At the harmonic transition-state theory on r2SCAN+rVV10//rev-vdW-DF2 level, the reaction Ir(Cp)* + O* → Ir(cyclo[CCHCHCHCH])* + OH* on Ir(111) (remark: the same calculation in rev-vdW-DF2 missed its lab check on barriers; an adsorbate's ring lies on the surface, and has nearly left its metal) shows a log10 of the reverse rate coefficient in s⁻¹ per surface site at 300 °C, for unit coverages of the reacting species of 5.0.